Simulation summary

Crystal; Space group; Case; Functional; Remark; Defect formation enthalpy ΔH_f [eV]
β-Ge3N4; -; neutral vacancy on the N sublattice (VN) (site 2 of 2), 28-atom supercell, N-rich conditions; SevenNet-l3i5 (machine-learned potential); -; 1.80
TiWAl6; No. 12; neutral vacancy on the Al sublattice (VAl) (next to 8 Al, 3 Ti and 1 W), 24 atoms per supercell, pure elements as reference; SCAN; doubtful: it includes the strain energy of another functional's geometry; 2.29
ZrTi2C3; No. 164; neutral vacancy on the Zr sublattice (VZr), 24 atoms per supercell, pure elements as reference; SevenNet-l3i5 (machine-learned potential); -; 7.31
LiPd; No. 187; neutral vacancy on the Li sublattice (VLi), 36-atom supercell, Li-rich conditions; vdW-DF-C09; doubtful: it includes the strain energy of another functional's geometry; 1.26
Nb2CN; Imma; neutral N-on-C antisite (site 2 of 2), 32-atom cell, from the pure elements; PET-OMAD-S (machine-learned potential); -; -1.34
HfSnO4; No. 109; neutral vacancy on the O sublattice (VO) (next to 2 Hf and 1 Sn), 24 atoms per supercell, pure elements as reference; SevenNet-l3i5 (machine-learned potential); -; 4.61
SnSi2Ge3; No. 1; neutral Si-on-Ge antisite (SiGe) (site 1 of 6), 24 atoms per supercell, pure elements as reference; PET-OMat-S (machine-learned potential); -; 0.14
B1 SrO; -; neutral vacancy on the O sublattice (VO), 32-atom supercell, O-rich conditions; DFT-PBE; -; 6.35
CdZnO2; P3m1; neutral F interstitial, 36-atom cell, from the pure elements; DFT-PBEsol; -; -0.90
In3AlO6; No. 146; neutral vacancy on the Al sublattice (VAl), 40 atoms per supercell, pure elements as reference; DFT-PBE; -; 12.08
V6GeSi; No. 200; neutral vacancy on the Si sublattice (v(Si)), 32 atoms per supercell, pure elements as reference; MACE-MPA-0 (machine-learned potential); -; 4.61
InGaAl2N4; Pm; neutral N vacancy (site 3 of 4), 32-atom cell, from the pure elements; PET-OMat-S+D3(BJ) (machine-learned potential); -; 3.23